Simulation summary

1. pristine NiSi(010) in the Pnma setting with b as the smallest lattice parameter, surface Si atom (bonded to 4 Ni and Si, and to F of the adsorbate; 0.1 Å above the adsorbate-free surface's top heavy atom) beside reacted BF3 (split into BF2 (on Si) and F (on Si)), at a coverage of 0.89/nm²: r2SCAN+rVV10 (remark: the thin slab distorts; the surface is metastable, as it has a lower form; other products may be lower) shortest bond length Si-Ni 2.26 Å, longest bond length Si-Ni 2.44 Å, bond length Si-Si 2.49 Å, bond length Si-F (to the adsorbate) 1.61 Å